Relaxed structures from a DFT study of a Si vacancy near the interface of Hf0.5Zr0.5O2/SiO2 on Si(001)

They can include metastable forms and reference structures, such as a clean host or a free molecule. Learned potentials proposed many of the starting structures, and made any amorphous part.

A periodic cell (H8Hf34O260Si243Zr32, charge -2), relaxed in HSE06:
577
Lattice="10.8885 10.8885 0 -10.8885 10.8885 0 1.0861 -0.355 38.0228" pbc="T T T"
O -8.039 13.58 0.147
O 2.854 13.576 0.145
O -2.565 8.072 0.209
O -2.569 18.968 0.204
Si -1.429 9.232 0.285
Si -6.865 14.705 0.307
Si 4.027 14.702 0.305
Si -1.429 20.123 0.281
Si 1.592 1.694 0.428
Si 2.003 7.023 0.393
Si 1.595 12.582 0.429
Si 2.004 17.912 0.389
Si -3.686 6.937 0.514
Si -6.785 9.357 0.454
Si 4.104 9.355 0.451
Si -3.686 17.831 0.513
Si -1.718 3.534 0.632
Si 7.499 12.648 0.591
Si -3.391 12.651 0.598
Si -1.718 14.426 0.639
Si 0.239 8.111 1.567
Si -8.069 10.909 1.64
Si 2.823 10.907 1.64
Si 0.238 19.001 1.562
Si 3.014 5.424 1.736
Si -2.418 10.866 1.732
Si 8.47 10.866 1.731
Si -5.227 13.633 1.68
Si 5.663 13.626 1.675
Si 3.018 16.311 1.73
Si -2.583 5.345 1.818
Si -5.257 8.152 1.767
Si 5.631 8.155 1.766
Si -2.585 16.241 1.818
Si 0.095 2.722 1.866
Si 0.099 13.611 1.867
Si -1.107 6.754 3.015
Si -9.371 9.498 3.016
Si 1.524 9.497 3.019
Si -6.629 12.232 3
Si 4.265 12.227 3.001
Si -1.108 17.647 3.014
Si 1.547 4.119 3.086
Si -6.553 6.758 3.142
Si 4.334 6.762 3.144
Si -3.862 9.531 3.068
Si 7.027 9.533 3.069
Si 1.554 15.007 3.084
Si -1.116 1.254 3.206
Si -3.969 4.06 3.171
Si -1.11 12.142 3.205
Si -3.973 14.962 3.175
Si -7.988 8.149 4.399
Si -2.49 8.123 4.388
Si 2.905 8.151 4.408
Si -5.27 10.876 4.401
Si 5.62 10.873 4.409
Si -7.974 13.592 4.399
Si -2.548 13.558 4.449
Si 2.921 13.588 4.396
Si -2.493 19.014 4.391
Si -2.554 2.66 4.461
Si -5.249 5.418 4.546
Si 0.201 5.447 4.463
Si -10.649 10.798 4.512
Si 0.249 10.796 4.511
Si 0.204 16.337 4.455
Si -5.257 16.317 4.555
Si 4.241 4.042 5.822
Si -1.178 4.052 5.795
Si -3.843 6.79 5.815
Si 1.563 6.8 5.801
Si -6.619 9.502 5.774
Si -1.158 9.455 5.811
Si 4.28 9.499 5.79
Si -9.301 12.222 5.803
Si -3.918 12.213 5.792
Si 1.598 12.22 5.805
Si 6.972 12.198 5.814
Si -1.166 14.941 5.787
Si 4.251 14.925 5.818
Si -3.84 17.683 5.824
Si 1.557 17.693 5.796
Si -1.165 20.347 5.817
Si 0.191 2.689 7.149
Si -5.243 8.142 7.143
Si -2.536 10.842 7.12
Si 0.202 13.575 7.144
Si 2.909 16.318 7.141
Si -2.512 5.415 7.193
Si 2.904 5.43 7.162
Si 0.201 8.116 7.183
Si 5.652 8.141 7.17
Si 8.343 10.82 7.159
Si -7.954 10.867 7.171
Si 2.942 10.865 7.183
Si -5.262 13.577 7.154
Si 5.625 13.57 7.169
Si -2.509 16.293 7.182
Si 0.191 19.006 7.183
Si 1.545 4.07 8.504
Si 4.3 6.751 8.528
Si -3.882 9.501 8.496
Si 1.566 9.482 8.52
Si -6.595 12.225 8.531
Si -1.192 12.213 8.482
Si 9.696 12.208 8.495
Si -3.9 14.926 8.515
Si 6.971 14.942 8.525
Si 1.564 14.963 8.489
Si 4.27 17.666 8.508
Si 1.553 20.38 8.513
Si -1.152 6.776 8.566
Si 7.024 9.461 8.567
Si 4.304 12.217 8.56
Si -1.157 17.653 8.554
Si 2.942 2.751 9.848
Si 0.149 10.825 9.828
Si 11.032 10.821 9.849
Si 0.217 5.414 9.909
Si 5.636 5.373 9.908
Si 2.955 8.136 9.881
Si -2.539 8.158 9.892
Si -5.199 10.873 9.858
Si 5.682 10.851 9.909
Si -2.561 13.543 9.867
Si 2.929 13.627 9.861
Si 8.331 13.569 9.869
Si 0.216 16.289 9.873
Si 5.605 16.3 9.894
Si 2.927 19.036 9.885
Si 8.341 8.055 9.967
Si 1.55 1.336 11.072
Si 1.542 12.205 11.086
Si -1.208 4.056 11.205
Si -3.926 6.793 11.224
Si -6.552 9.517 11.197
Si -1.185 14.935 11.158
Si 1.545 17.684 11.241
Si 4.356 3.975 11.308
Si 7.036 6.604 11.345
Si 1.607 6.781 11.258
Si -1.214 9.536 11.285
Si 4.368 9.451 11.253
Si 9.687 9.483 11.288
Si -3.945 12.239 11.289
Si 7.004 12.227 11.3
Si 4.252 14.97 11.316
Si 0.183 2.632 12.435
Si 2.949 10.917 12.412
Si -7.922 10.963 12.419
Si 0.126 13.475 12.415
Si -2.565 5.441 12.566
Si 3.023 5.452 12.606
Si -5.23 8.161 12.635
Si 0.206 8.161 12.568
Si 0.186 19.025 12.634
Si 5.731 8.08 12.667
Si 8.328 10.842 12.694
Si -2.587 10.894 12.696
Si 5.636 13.59 12.672
Si -2.516 16.06 12.726
Si 2.869 16.367 12.667
Si -5.04 13.712 12.755
Si 1.545 4.023 13.706
Si -9.227 9.582 13.737
Si 1.343 14.927 13.744
Si 1.583 9.628 13.771
Si -6.556 12.242 13.845
Si -1.174 6.805 13.915
Si 4.204 12.203 13.941
Si 9.795 12.195 13.931
Si -1.227 17.669 13.934
Si -1.341 12.438 13.971
Si 6.997 14.989 14.014
Si 4.355 6.787 14.099
Si -3.901 9.488 14.129
Si 7 9.494 14.142
Si 4.218 17.79 14.05
Si 2.671 2.502 15.047
Si 0.041 5.169 15.037
Si -2.472 14.499 14.969
Si 2.52 13.437 15.062
Si -0.384 15.838 15.056
Si 0.594 0.184 15.161
Si -2.163 2.961 15.171
Si 3.254 8.723 15.189
Si -7.605 8.782 15.21
Si -5.811 10.43 15.187
Si 5.056 10.382 15.203
Si 0.401 11.171 15.157
Si -5.043 5.758 15.293
O -3.878 15.402 15.297
Si -2.671 7.848 15.438
Si 6.013 5.762 15.53
Si 8.248 7.914 15.488
O 1.602 1.39 15.599
O 1.484 12.306 15.625
O -1.056 4.082 15.66
O -3.84 6.757 15.753
O 6.956 7.023 15.922
H 0.811 5.803 16.131
H 0.383 16.196 16.266
O 3.077 3.334 16.401
O -2.677 13.514 16.366
O 3.003 14.239 16.402
O 8.173 13.1 16.521
O 0.258 10.286 16.554
H -5.523 10.834 16.596
H 5.33 10.782 16.615
O 0.355 21.167 16.585
O 2.465 8.683 16.67
O 5.145 16.266 16.72
O 2.52 19.553 16.7
O 5.124 5.487 16.865
O -2.004 8.097 16.94
O -1.915 19.064 16.965
Si 1.258 9.406 17.493
Si 1.328 20.277 17.541
Si 2.594 3.404 17.934
Si -2.981 13.726 17.925
O -0.848 5.949 18.002
Si 7.887 13.62 18.015
Si 2.593 14.303 17.956
O 6.493 14.434 17.968
O 1.075 4.014 18.067
O -4.42 14.462 18.112
Si 5.332 15.541 18.131
O -0.841 16.894 18.091
Si 5.3 4.675 18.228
Si -1.105 7.54 18.171
O 0.321 8.29 18.204
O 1.104 14.941 18.166
Si -1.074 18.485 18.223
O 0.374 19.196 18.276
O -1.648 3.505 18.503
O -1.623 14.453 18.514
Si -0.374 4.528 18.626
O -8.243 12.813 18.556
O 2.661 12.82 18.571
O 3.85 15.099 18.636
O 3.803 4.212 18.68
O -8.871 10.277 18.712
O 1.942 10.294 18.672
Si -0.356 15.466 18.688
O -3.25 12.387 18.811
O 7.53 12.399 18.989
O -4.946 5.599 19.305
O 5.877 5.634 19.406
Si -8.821 11.675 19.513
Si 2.05 11.674 19.502
O -1.861 7.782 19.626
O -1.859 18.739 19.663
O 0.554 1.262 19.897
O -4.215 10.161 19.941
O 0.554 12.181 19.904
O 6.663 10.123 20.017
O -0.157 4.763 20.21
Si -3.341 11.531 20.174
Si 7.543 11.472 20.29
O -0.147 15.691 20.272
O -1.778 11.188 20.516
O 9.124 11.154 20.541
Si -4.506 5.241 20.818
O -7.955 11.547 20.87
O 2.918 11.511 20.859
Si -4.52 16.126 20.887
Si -0.482 1.051 21.088
O -3.057 4.608 21.121
Si -0.496 11.957 21.078
Si -1.667 8.033 21.215
O -3.068 15.495 21.158
Hf 6.005 8.833 21.328
Hf -4.858 8.858 21.251
Si -1.685 18.939 21.26
O -4.523 6.715 21.515
O -3.864 12.219 21.547
O -5.596 15.079 21.536
O 5.295 15.096 21.474
O 6.362 6.711 21.591
O -0.498 8.989 21.608
O 3.275 5.81 21.737
O 7.059 12.159 21.663
O 3.281 16.705 21.706
O -0.515 19.885 21.673
Zr -1.148 4.511 21.82
O -0.836 2.442 21.92
O -6.691 8.29 21.947
O -0.83 13.343 21.922
Zr -1.163 15.405 21.853
O 4.162 8.285 21.968
O -3.019 8.613 22.012
O -1.539 6.636 22.09
O 7.857 8.621 22.075
O -1.558 17.532 22.114
O 2.832 3.215 22.22
O 1.57 7.735 22.206
O 2.862 14.091 22.191
Si 3.903 15.306 22.227
O 1.597 18.648 22.181
Si 3.891 4.413 22.263
O 0.209 0.333 22.372
Si 3.033 7.232 22.441
O 0.165 11.213 22.365
Si 3.057 18.131 22.413
O -5.387 10.283 22.567
O 5.444 10.29 22.62
Hf -7.778 11.992 22.773
Hf 3.13 11.979 22.756
O 0.399 4.836 23.188
Zr 0.704 9.277 23.152
O 0.405 15.73 23.203
Zr 0.73 20.163 23.165
Zr -3.299 6.673 23.34
O -8.255 10.024 23.3
O 2.6 10.026 23.312
Zr -3.294 17.572 23.391
Hf -4.293 11.822 23.463
Hf 6.587 11.786 23.554
O -6.016 12.837 23.561
O 4.875 12.835 23.598
O 1.595 1.875 23.785
O 1.604 12.759 23.753
O 3.849 4.628 23.92
O -4.413 5.057 23.865
O 3.854 15.524 23.886
O -4.412 15.946 23.894
Hf -0.443 1.596 23.976
O -2.028 4.919 23.97
Hf -0.438 12.485 23.967
O -2.47 12.913 23.997
O 8.418 12.909 24.036
O -2.022 15.814 23.998
O 3.349 7.245 24.11
O -4.985 7.644 24.117
O 5.885 7.649 24.14
Zr -6.401 9.246 24.135
O 3.37 18.133 24.083
Hf 1.845 3.878 24.234
Zr 4.451 9.245 24.177
Hf 1.86 14.763 24.217
O 0.587 7.881 24.719
O 0.609 18.759 24.715
Zr -0.461 6.074 24.767
O -2.163 7.484 24.82
O -0.244 10.683 24.786
O 10.641 10.681 24.79
Zr -0.446 16.958 24.791
O -4.631 10.236 24.888
O 6.254 10.204 24.938
O -2.146 18.382 24.856
Hf 5.052 16.851 25.034
Hf 5.047 5.963 25.06
O -7.172 11.262 25.132
Zr -3.372 14.545 25.075
Zr 7.518 14.549 25.066
O 3.726 11.235 25.15
O 0.111 3.106 25.314
O 0.123 13.99 25.304
O 1.382 5.525 25.503
O -4.316 12.634 25.51
O 1.403 16.409 25.506
O 6.576 12.619 25.554
Zr -6.348 13.116 25.738
Zr 4.54 13.113 25.757
O 2.714 13.937 25.944
O 2.712 3.052 25.956
O -5.295 14.949 26.005
O 5.593 14.946 25.979
Hf 2.153 7.357 26.071
O -7.166 8.815 26.053
O 3.71 8.802 26.092
Hf 2.177 18.248 26.06
O -4.176 6.304 26.381
O 6.714 6.305 26.395
O -1.1 6.037 26.649
O 3.758 6.077 26.578
O -2.249 9.783 26.563
O 8.641 9.786 26.593
O 3.777 16.968 26.566
O -1.085 16.918 26.671
Hf -2.576 7.611 26.826
Hf -0.34 10.474 26.831
Hf 10.554 10.475 26.836
Zr -4.04 10.681 26.761
Zr 6.847 10.67 26.805
O 1.478 0.809 26.924
Hf 8.316 7.61 26.854
O 1.28 9.156 26.94
O 1.476 11.699 26.926
O 1.288 20.041 26.93
O -2.896 3.78 26.969
Zr -7.843 10.505 26.96
Zr 3.039 10.502 26.982
O -2.893 14.664 26.974
O -0.937 1.497 27.125
O -0.939 12.386 27.112
Hf 0.939 2.747 27.212
Hf 0.938 13.637 27.204
O -6.16 11.828 27.384
O 4.72 11.827 27.405
O 6.536 8.841 27.628
O -4.363 8.862 27.606
Zr -4.381 4.957 27.947
Zr -4.383 15.837 27.959
O 1.9 6.908 28.114
O -0.921 7.948 28.1
O 1.921 17.802 28.105
O -0.915 18.832 28.116
O -3.61 12.064 28.201
O 7.281 12.065 28.227
O -0.493 3.953 28.26
O -0.491 14.832 28.265
O 2.248 3.798 28.392
O 2.251 14.682 28.386
Hf -2.005 13.418 28.453
Hf 8.883 13.427 28.454
O -5.973 14.593 28.54
O 4.919 14.592 28.519
Zr 3.362 5.504 28.565
O -2.857 6.201 28.604
Zr 3.367 16.39 28.557
O -2.853 17.081 28.616
Hf -0.925 5.894 28.811
Hf -0.921 16.773 28.825
O -5.675 6.443 28.907
O 5.211 6.437 28.916
O -8.097 9.729 28.948
O -0.268 10.359 28.925
O 10.633 10.354 28.927
O 2.776 9.731 28.968
Zr 0.821 8.54 29.055
Zr 0.836 19.423 29.051
Zr -5.276 12.796 29.255
Zr 5.612 12.806 29.258
O 0.92 1.894 29.435
Hf -5.106 8.375 29.444
O 0.917 12.779 29.438
Hf 5.782 8.362 29.46
O -3.585 14.366 29.478
O 7.302 14.376 29.479
O -5.471 10.505 29.706
O 5.416 10.493 29.703
O -7.148 12.415 29.95
O 3.744 12.417 29.958
O 0.179 6.954 30.19
O 0.2 17.837 30.191
Hf 2.365 2.986 30.275
O -1.635 12.771 30.337
O 9.259 12.776 30.335
Hf 2.361 13.873 30.273
O 2.902 5.117 30.449
O -3.507 8.238 30.449
O 2.911 16.001 30.441
O 7.385 8.227 30.455
Hf -7.266 10.389 30.59
Hf 3.629 10.39 30.599
Zr -0.001 11.393 30.656
Zr 10.892 11.395 30.652
O -1.333 4.669 30.827
O -1.332 15.558 30.831
O -6.448 8.509 30.97
O 4.438 8.506 30.982
O 0.88 9.375 30.971
O 0.902 20.263 30.964
O -5.037 13.406 31.327
O 5.851 13.411 31.327
Zr -2.964 14.148 31.485
Zr 7.927 14.15 31.484
O 1.976 0.865 31.672
O 1.066 3.698 31.732
O 1.973 11.752 31.674
O 1.067 14.592 31.729
Si -0.299 4.508 32.045
Si -3.168 8.432 32.013
Si 7.728 8.428 32.017
Si -0.297 15.4 32.05
O 3.514 3.393 32.138
O 3.512 14.28 32.139
O -3.799 4.957 32.172
Hf 0.277 7.876 32.229
O -3.802 15.843 32.17
Hf 0.288 18.767 32.226
O 2.409 7.228 32.339
O -1.71 7.87 32.268
O 2.416 18.116 32.332
O -1.699 18.76 32.265
O -3.407 9.978 32.39
O 7.485 9.975 32.386
O -0.999 11.024 32.37
O 9.893 11.02 32.363
Zr 2.527 16.086 32.549
Zr 2.522 5.196 32.553
Si -6.052 13.5 32.599
Si 4.834 13.5 32.599
O 0.352 5.826 32.697
O -3.071 12.616 32.714
O 7.82 12.613 32.707
O 0.355 16.718 32.699
O -4.362 7.619 32.845
O -7.663 9.854 32.769
O 3.221 9.853 32.773
O 6.535 7.617 32.851
O 4.758 5.981 33.043
Hf -6.812 7.972 33.033
Hf 4.069 7.97 33.042
Si -2.47 11.157 33.015
Si 8.422 11.155 33.009
O -6.621 12.018 32.965
O 4.266 12.016 32.961
O 4.756 16.867 33.036
Si -8.13 11.376 33.068
Si 2.755 11.376 33.069
O -1.094 3.602 33.165
Si -4.488 5.97 33.188
Si 6.402 5.969 33.19
O -1.091 14.492 33.169
O -5.46 14.209 33.941
O 5.429 14.206 33.94
O 0.292 8.72 34.022
O 0.299 19.61 34.019
O 1.931 0.788 34.384
O 1.93 11.677 34.386
O 2.458 5.237 34.502
O 2.461 16.127 34.498
O -3.687 5.858 34.6
O -2.627 10.968 34.632
O 8.266 10.966 34.626
O -3.681 16.74 34.599
Si -0.887 3.439 34.826
Si -0.884 14.328 34.83
O 3.428 7.645 34.899
O 3.435 18.534 34.891
O 0.636 2.882 35.17
O 0.638 13.771 35.175
O -1.619 7.457 35.339
O -2.078 13.391 35.338
O 8.809 13.391 35.335
O -1.613 18.345 35.335
O 3.491 2.528 35.416
O -1.249 4.907 35.379
O 3.492 13.414 35.416
O -1.245 15.796 35.385
Si 1.965 1.941 35.537
Si 2.462 6.485 35.535
Si -0.131 8.141 35.46
Si 1.966 12.829 35.539
Si -5.774 13.682 35.471
Si 5.116 13.678 35.47
Si 2.469 17.376 35.529
Si -0.126 19.031 35.456
Si -2.394 6.058 35.578
O -4.676 12.467 35.597
O 6.213 12.461 35.593
Si -2.39 16.947 35.578
Si -3.066 12.138 35.656
Si 7.823 12.135 35.651
O 0.951 6.994 35.806
O 0.958 17.887 35.803
O -0.082 9.207 36.709
O -5.455 14.672 36.723
O 5.438 14.668 36.721
O -0.08 20.097 36.706
O 1.88 1.237 36.988
O 2.879 5.905 36.989
O 1.882 12.123 36.99
O 2.885 16.796 36.984
O -3.019 5.985 37.069
O 8.159 11.676 37.147
O -3.019 16.878 37.067
O -2.732 11.682 37.153
H -0.166 3.593 37.315
H -5.051 9.575 37.265
H 5.835 9.573 37.26
H -0.169 14.482 37.321
O -6.783 7.875 37.992
O 4.105 7.873 37.991
